Simulation summary

Task: estimate the r2SCAN+rVV10 result for one CH4 molecule on free-standing monolayer h-BN with a ten-atom hole (two fused rings) whose 8 rim atoms each carry one H (the relaxed defect's two sides differ, and one is called the upper, at the transition state for passing through).
Answer: 7th highest harmonic wavenumber of the guest species (membrane atoms fixed) 1334 cm-1, 8th highest harmonic wavenumber of the guest species (membrane atoms fixed) 1310 cm-1, 9th highest harmonic wavenumber of the guest species (membrane atoms fixed) 1307 cm-1, 10th highest harmonic wavenumber of the guest species (membrane atoms fixed) 266 cm-1, 11th highest harmonic wavenumber of the guest species (membrane atoms fixed) 246 cm-1 and 12th highest harmonic wavenumber of the guest species (membrane atoms fixed) 198 cm-1